Computed values

## IrMoO5 (Amm2), at 6 GPa
r²SCAN results
maximum distance from O to its first-shell neighbors: 2.054 Å
relative volume variation: -2.624 %